We ran DFT-r2SCAN on Lu4PAsBiSb (P2/m, monoclinic) and found that its mean distance from the Lu site to its 6 nearest neighbours is 2.933 Å.